{"formula": "boron monoselenide", "sg": "#42", "xc": "RPA@r2SCAN", "E − E(R-3m) [meV/atom]": 19.56}
{"formula": "Hf1 Mg1 N2", "sg": "#141", "xc": "PET-MAD-S 1.6 (machine-learned potential)", "E − E(R-3m) [meV/atom]": -15.15}
{"formula": "Se1 Sr2 Te1", "sg": "#160", "xc": "GGA-PBEsol", "E − E(R-3m) [meV/atom]": 68.05}
{"formula": "Bi2Se2Te", "sg": "R3m", "xc": "r2SCAN+D4", "E − E(R-3m) [meV/atom]": -42.35}
{"formula": "hexagonal gallium(II) sulfide", "case": "initial space group P63/mmc", "xc": "rev-vdW-DF2", "E − E(R-3m) [meV/atom]": -4.83}
{"formula": "Ba2 Se1 Te1", "sg": "#123", "xc": "LDA", "E − E(R-3m) [meV/atom]": 25.56}
{"formula": "Ca2 Se1 Te1", "sg": "#160", "xc": "rSCAN", "E − E(R-3m) [meV/atom]": 84.59}
{"formula": "SiP", "sg": "R3m", "xc": "RPA@r2SCAN", "E − E(R-3m) [meV/atom]": 2.15}
{"formula": "diyttrium carbide", "sg": "#63", "xc": "HSE", "remark": "doubtful: it includes the strain energy of another functional's geometry", "E − E(R-3m) [meV/atom]": 91.35}
{"formula": "SrCaO2", "sg": "P4/mmm", "xc": "RPA@r2SCAN", "E − E(R-3m) [meV/atom]": 24.17}
{"formula": "silver aluminate", "sg": "#122", "xc": "r²SCAN", "E − E(R-3m) [meV/atom]": 86.93}
{"formula": "1T-zirconium diselenide", "sg": "#164", "xc": "SCAN", "remark": "doubtful: it includes the strain energy of another functional's geometry", "E − E(R-3m) [meV/atom]": -6.83}
{"formula": "CaMgS2", "sg": "Cmcm", "xc": "LDA", "E − E(R-3m) [meV/atom]": 82.44}
{"formula": "gallium selenide", "sg": "#194", "xc": "HSE06+D3(BJ)", "remark": "doubtful: it includes the strain energy of another functional's geometry", "E − E(R-3m) [meV/atom]": 352.9}
{"formula": "Al1 Au1 S2", "sg": "#49", "xc": "HSE06+D3(BJ)", "remark": "doubtful: it includes the strain energy of another functional's geometry", "E − E(R-3m) [meV/atom]": 101.2}
{"formula": "Ba2 S1 Te1", "sg": "#123", "xc": "LDA", "E − E(R-3m) [meV/atom]": 62.40}